Simulation summary

Calculations on W2Mo (space group Cmmm, no. 65) with PET-OMat-S (machine-learned potential) yield an E_form of -0.01 eV/atom.

Calculations on CsRbMgSe2 (space group I-4m2, no. 119) with optB88-vdW yield an E_form of -0.95 eV/atom.

Calculations on KCdP (space group P4/nmm, no. 129) with TM yield an E_form of -0.37 eV/atom.

Calculations on LiInRuH6 (space group P312, no. 149) with RPA@r2SCAN yield an E_form of -0.04 eV/atom.

With r2SCAN+D4+SOC, we obtain for La6Al3Zn2Cd (space group Cmmm, no. 65) an E_form of -0.36 eV/atom.

With r2SCAN, we obtain for Cd2ZnSe2Te (space group I-4m2, no. 119) an E_form of -0.69 eV/atom.

Calculations on Mg2Hg4Te3Se3 (space group P1, no. 1) with PBEsol yield an E_form of -0.42 eV/atom.

Calculations on ordered MgS0.25Se0.5Te0.25 (space group R3m, no. 160) with r2SCAN+SOC yield an E_form of -1.38 eV/atom.